Calculated properties

- bare, unpassivated (101) surface of the anatase polymorph of TiO₂, surface O atom (bonded to 2 Ti, and to B of the adsorbate; level with the adsorbate-free surface's top heavy atom) beside intact adsorbed BF3, areal coverage of 0.86 per square nanometer: HSE06 ΔSCF on r2SCAN+rVV10 geometries (remark: its lab check passed, but had no case like this) E_B(O 1s) (adsorbate-free surface E_vac = 0, calibrated to one experimental line) 536.41 eV, ΔE_B(O 1s) relative to the substrate line 0.77 eV
- cubic magnesium zinc selenide (MgZn₇Se₈) (F4̄3m), substitutional Pb on the Zn site (Pb_Zn), ordered compound, not a random alloy, Wyckoff site 4b, 4 × Se at d_avg = 2.47 Å: r2SCAN unpaired electron number in the q = +2 state 0.0, unpaired electron number in the q = +1 state 1, unpaired electron number in the q = 0 state 0.0, Pb site-projected magnetic moment inside the PAW augmentation sphere, defect charge +1 0.10 μB
- bare Mo(110), C atom (bonded to H and 2 C, and to 3 Mo of the surface; one of 2 alike) of intact adsorbed NiCp2, coverage 0.89 per nm²: r2SCAN ΔSCF on r2SCAN+rVV10 geometries (remark: not checked against measurements; partly dissociated, with a bond stretched by over 18%; at best metastable, as a reacted form is lower) XPS chemical shift of C 1s vs. C bonded to 4 H in CH₄(g) (adsorbate-free surface work function added) -1.76 eV, carbon 1s chemical shift (initial-state part, relative to carbon bonded to 4 H in CH₄ vapour, after adding the work function of the surface without adsorbates) 2.60 eV, final-state (FS) term of the C 1s CLS (ref. C bound to 4 H in CH₄ gas, adsorbate-free surface WF added) -4.36 eV
- one O atom on free-standing graphene with a four-atom hole (one C and its three neighbours) whose 6 rim atoms each carry one H: transition-state theory on RPBE-D3(0) on r2SCAN+rVV10 geometries (remark: not checked against measurements; only between two bound sites, not for getting free; rough, by a factor of ten or more; no tunnelling) decadic logarithm of the rate coefficient in s⁻¹ for surmounting the through-sheet barrier from the landing site at 25 °C -31.8, decadic logarithm of the rate coefficient in s⁻¹ for surmounting the through-sheet barrier from the landing site at 400 °C -6.6
- GaN(0001) at θ(F) = 0.75 ML with respect to top-layer Ga, ligand transfer F* + TiCl4 → Cl* + TiFCl3, which hands Cl to a top Ga atom (originally bonded to 3 N and 3 F), 1.40 nm² supercell: ωB97M-V//r2SCAN+rVV10 (remark: not checked against measurements; other bonds change too; the polar slab has an unscreened field) energy change from the most tightly bound state found to the separated products 2.77 eV
- the reaction SiH3Cl* → SiH3* + Cl* on Si-terminated PtSi(011) (axes b < a < c) precovered with 3.8 CH3 per nm², 1.58 nm² cell: harmonic transition-state theory on RPBE//rev-vdW-DF2 (remark: the reactant is unbound in this method, so this means little) log10 k_f(200 °C) in s⁻¹ 3.0, log10 k_f(300 °C) in s⁻¹ 4.5, log10 k_f(400 °C) in s⁻¹ 5.6
- grain-boundary C in bcc Ta, S3 (112)[11̄0] symmetric tilt boundary, solute concentration at the boundary of 1 atom/0.80 nm²: PBEsol (remark: the same calculation in r2SCAN missed its lab check) segregation energy from interstitial solution in bulk tantalum to the energetically most favourable site (negative if bound) -0.52 eV
- Rh (fcc) sigma-9 (114)[11̄0] symmetric tilt boundary containing Ti, solute concentration at the boundary of 1 atom/1.23 nm²: r2SCAN (remark: this method missed its lab check) min E_seg vs. substitutional solute in bulk Rh (E_seg < 0: segregation favored) -0.30 eV
- wurtzite AlN alloyed with In and Gd at 8.33% and 8.33% of the cation sites, respectively, zero stress, one Al₄₀In₄Gd₄N₄₈ special quasirandom structure (SQS), single-domain: LDA (remark: not checked against measurements) elastic constant C11 331 GPa, elastic constant C12 140 GPa, elastic constant C13 115 GPa, elastic constant C33 320 GPa, elastic constant C44 92 GPa
- AbC BaC-stacked antiparallel heterobilayer of MgBr₂ on SnSe₂, stacking notation starts at the bottom, capitals mark anions, common in-plane lattice imposed on the layers: HSE06 on r2SCAN+rVV10 geometries (remark: not checked against measurements) VBM energy at 0.25 of the Γ→M path referenced to the vacuum level above -6.455 eV, layer 1 contribution to the VBM (layers counted from the bottom) 100 %, layer 2 contribution to the VBM (layers counted from the bottom) 0.00 %, vacuum-aligned CBM at M (top-side vacuum reference) -4.989 eV, contribution of layer 1 from the bottom to the conduction band minimum 99 %, contribution of layer 2 from the bottom to the conduction band minimum 1 %
- thermal ALD of Ru on Ru(0001) from Ru(C6H6)(chd), then chd, doses: 10 Pa for 2 s then 100 Pa for 10 s, with 5 s purges, chd: 1,3-cyclohexadiene: a mean-field microkinetic model on r2SCAN+rVV10//rev-vdW-DF2 (worse than guessing on published processes) (remark: this model missed its lab check; the model has no sink for the precursor's carbon, so any that stays limits growth; no growth of Ru, with solid C favoured; that may be false, as this functional puts deposition too far uphill) net per-cycle Ru growth at 200 °C 0.0057 atoms/nm²
- the gas-phase dissociative ionization e⁻ + PdCpH → PdH⁺ + Cp + 2 e⁻: CCSD(T)//ωB97X-D3(BJ) (remark: not checked against measurements) thermochemical threshold at 0 K 10.74 eV
- initially bare Al(111), then modified (added F: 3.6 per nm²), recoil ejection of AlF from the surface, kick along the outward normal to the group AlF as a whole, which has 3 Al-Al and 2 Al-F bonds to the surface and whose Al lies 1.57 Å below the highest atom, 0.83 nm² cell at 0 K, one trajectory after a recoil of 5.645 eV: r2SCAN molecular dynamics strongest force attracting the AlF species back towards the surface 3.63 eV/Å, AlF displacement along the outward normal at peak force 0.82 Å, AlF desorption angle, measured from the normal as it comes clear 48 deg, lateral kinetic energy of AlF as it clears the surface 0.23 eV, internal kinetic energy of AlF at the moment of escape 0.41 eV, slab kinetic energy as AlF clears the surface 0.62 eV
- hexagonal niobium nitride (NbN) (P6̄m2), interstitial Sb diffusion: PBEsol on r2SCAN geometries (remark: not checked against measurements) true interstitial energy above the ground-state configuration on a host lattice site 2.10 eV
- clean InAs(110) surface, etch step PF3(g) → F (on 1 In) + PF2 (on 1 As) (PF3 breaking its P-F bond), cell area 1.57 nm²: r2SCAN+rVV10 (remark: not checked against measurements) ΔE_ads prior to reaction (< 0 when bound) -0.44 eV, E(product) − E(separated reactants) 0.04 eV
- amorphous In-Zn oxide (In:Zn = 1:3), In atom (bonded to 5 O; to 6 O without the defect; 2.38 Å from the defect) at an O vacancy holding one H (charge +1; as H on metal; the missing O was bonded to 1 In and 3 Zn; nearest metals Zn at 2.0 Å, Zn at 2.1 Å, In at 2.4 Å, Zn at 2.8 Å and Zn at 3.4 Å): r2SCAN (remark: not checked against measurements; a learned potential made the glass; without the cell's charged background, about 0.2 eV higher per unit of positive charge; with the core hole its sign may differ) initial-state In 1s core-level binding energy shift relative to the In average in the defect-free film 0.10 eV, initial-state In 1s core-level binding energy shift relative to the same atom in the defect-free structure 0.47 eV
- a-GaZnO (Ga:Zn = 1:5), Ga atom (neighbours O at 1.82, 1.82, 1.83 and 1.93 Å; nearest metal Zn at 3.04 Å; 2.48 Å from the defect) at interstitial H (charge +1; as a hydroxyl; nearest metals Ga at 2.5 Å, Zn at 2.6 Å, Zn at 2.9 Å, Zn at 2.9 Å and Zn at 3.0 Å): r2SCAN ΔSCF (remark: not checked against measurements; a learned potential made the glass; without the cell's charged background, about 0.2 eV higher per unit of positive charge) Ga 2p binding energy relative to the average for gallium in the defect-free film 0.66 eV
- antipolar orthorhombic (Pbca) Hf0.5Zr0.5O2 with Se on 1.56% of the anion sites, 0 GPa, Hf₁₆Zr₁₆O₆₃Se quasirandom supercell, single configuration: PBEsol (remark: not checked against measurements) energy referenced to the polar Pca21 structure -14.4 meV per formula unit
- slab model of the orthorhombic Pca21 ZrO₂ (001) surface (free-standing, 6 cation layers), polar axis c, 1×2 cell, with 2 × (OH⁻ added on the positive face and H⁺ added on the negative face), doped with 1 N for O and 1 F for O per 53 Å² cell, dopants in the outermost cation layer at the polarization's negative face: r2SCAN on r2SCAN+rVV10 geometries (remark: the same calculation in r2SCAN+rVV10 missed its lab check) segregation energy relative to dopants at the film center (negative when segregation is favored) -1.515 eV per N
- c-Si, substitutional Ga dopant neighboring Cr at an interstitial site (Ga_Si–Crᵢ), charge +1, spin 2, about Cs symmetry, nucleus: Si with 4 Si at 2.33 to 2.41 Å and 1 Cr at 2.54 Å, 2.54 Å from the atom with the most spin: DD-PBE0 on HSE06 geometries (remark: the isotropic part lacks core polarization) ²⁹Si isotropic hyperfine coupling constant 7.95 MHz, ²⁹Si anisotropic HFCC A_aniso (A∥ = A_iso + 2A_aniso) -0.81 MHz
- a-In–Ga–Zn–O with cation ratio In:Ga:Zn = 2:1:2, O atom (bonded to 1 In, 1 Ga and 1 Zn; 2.90 Å from the defect) at an O vacancy holding two H (charge 0; as two H on metals; the missing O was bonded to 1 In, 1 Ga and 1 Zn; nearest metals Ga at 1.7 Å, Zn at 2.1 Å, In at 2.2 Å, Zn at 3.4 Å and Ga at 3.5 Å): LAK on r2SCAN geometries (remark: such values missed their lab check; a learned potential made the glass) ¹⁷O QCC (C_Q) 4.14 MHz
- third transition state in the aqueous cleavage of the Si-Si bond of Si(OSiH3)(SiH3)2-SiH3 (a cluster model of silicon under its native oxide) by HF2⁻, 3 further explicit waters, etchant at 1 mol/L, associative path; at this point: 2 H transfers: ωB97M-V/SMD//B3LYP-D4 IAO atomic charge at the Si centre 1.11 e, leaving-silicon IAO charge -0.09 e
- a-InZnO (In:Zn = 2:1), O atom (bonded to 2 In and 2 Zn; 2.92 Å from the defect) at an O vacancy (charge 0; the missing O was bonded to 1 In and 2 Zn; nearest metals Zn at 1.7 Å, In at 1.8 Å, Zn at 2.4 Å, In at 3.5 Å and In at 3.5 Å): r2SCAN (remark: not checked against measurements; a learned potential made the glass; includes a lasting rearrangement of the glass; with the core hole its sign may differ) initial-state O 1s core-level binding energy shift relative to the O average in the defect-free film 0.33 eV, initial-state O 1s core-level binding energy shift relative to the same atom in the defect-free structure 0.38 eV
- a-InGaO (In:Ga = 1:5), O atom (neighbours Ga at 1.83 Å (which has 3 O), Ga at 1.87 Å (4 O), In at 2.22 Å (5 O); 2.12 Å from the defect) at an O vacancy holding one H (charge +1; as H on metal; the missing O was bonded to 1 In and 2 Ga; nearest metals Ga at 1.6 Å, Ga at 2.0 Å, In at 2.5 Å, Ga at 3.3 Å and Ga at 3.6 Å): HSE06 ΔSCF on r2SCAN geometries (remark: not checked against measurements; a learned potential made the glass; without the cell's charged background, about 0.2 eV higher per unit of positive charge) O 1s binding energy relative to the average for oxygen in the defect-free film 0.31 eV
- wurtzite GaN alloyed with Sr and Si at 25% and 25% of the cation sites, respectively, 0 GPa, Ga₂₄Sr₁₂Si₁₂N₄₈ quasirandom supercell, single configuration: r2SCAN+rVV10 (remark: not checked against measurements) static dielectric constant perpendicular to c at fixed strain 12.72, ε_∥(0) for E ∥ c at fixed strain 15.24
- amorphous In-Zn oxide (In:Zn = 1:1), In atom (bonded to 4 O at 2.06 to 2.11 Å), defect-free, quenched sample 6: r2SCAN (remark: such values missed their lab check, which had only other elements; a learned potential made the glass) ¹¹⁵In nuclear quadrupole coupling constant (C_Q) 355 MHz, EFG asymmetry parameter η 0.23
- α-quartz SiO2 (P3221), C on Si's site next to interstitial Na, in its lowest form at each charge: HSE06 (remark: the pair may not be bound; the supercell may bias an open shell's anisotropy; it may have changed its form; not checked against measurements) ΔE_form (-2% biaxial strain, (001) plane, q = +2, E_F at VBM) -6 meV
- monoclinic Ga₂O₃, substitutional Rh on the Ga site (Rh_Ga), charge +1, spin 1/2, on the Ga site with 6 O at a mean 2.00 Å, about Cs symmetry, nucleus: Rh with 6 O at 1.93 to 2.03 Å, part of the defect and with the most spin: r2SCAN on HSE06 geometries (remark: transition-metal guests' couplings missed their lab check; the orbital term is left out, and may be large) isotropic ¹⁰³Rh hyperfine coupling a 39.1 MHz, anisotropic ¹⁰³Rh hyperfine constant b (A∥ = a + 2b) 18.8 MHz
- SiH₂I₂/Si-terminated NiSi₂(111) with an Cl precoverage of 8.7 nm⁻², supercell area of 1.15 nm²: rev-vdW-DF2 (remark: the surface itself rearranges) longest iodine-silicon bond length in the adsorbate 2.46 Å, longest silicon-hydrogen bond length in the adsorbate 1.49 Å
- c-BN:Ge (F-43m) with Ge_B on 3.12% of B sites, 2.7×10²¹ cm⁻³, non-SOC calculation, ordered array of neutral impurities, host at its undoped r2SCAN lattice constants: HSE06 on r2SCAN geometries (remark: not checked against measurements) folding-corrected band slope dE/dk at the Fermi surface relative to the undoped band's 1.01, Fermi-surface spectral weight of the unfolded band 96 %, germanium admixture in the band at the Fermi energy 9.8 %, projected weight of the undoped band on the atom to be replaced, at the Fermi surface 1.9 %
- GaSb (F-43m) at 6.25% Sn occupancy of the Ga site (1.1×10²¹ Sn atoms per cm³), periodic impurity array (q = 0), undoped r2SCAN+rVV10 latt. params., w/o SOC: LAK on r2SCAN geometries (remark: not checked against measurements) L-valley offset from the conduction band edge in the undoped material 0.132 eV, change from undoped to doped in the band-edge-referenced energy of the L conduction valley -0.006 eV, Δ-valley energy at 0.81 Γ–X relative to the CBM (undoped) 0.467 eV, doping-induced change in the Δ-valley energy (k = 0.81 ΓX) relative to the conduction band edge -0.044 eV
- wurtzite AlN, substitutional As on the Al site (As_Al), spin-polarized, total moment 1 μB at charge state +1 and 0 μB at charge state 0: r2SCAN (remark: one charge is never the lowest (negative U); one vibration describes it poorly; such values missed their lab check) Huang–Rhys factor in charge state +1, starting from the geometry of charge state 0 31, effective phonon energy ħΩ in charge state +1, along the +1/0 configuration coordinate 41 meV, Huang–Rhys factor in charge state 0, starting from the geometry of charge state +1 26, effective phonon energy ħΩ in charge state 0, along the +1/0 configuration coordinate 45 meV, free-to-bound emission linewidth at 0 K (electron capture in charge state +1) 0.40 eV, free-to-bound emission linewidth at 0 K (hole capture in charge state 0) 0.51 eV